Computed values

formula & space group & theory & bulk elastic modulus [GPa] \\
\hline
Cu1 O1 & C2/c & r2SCAN+U & 157 \\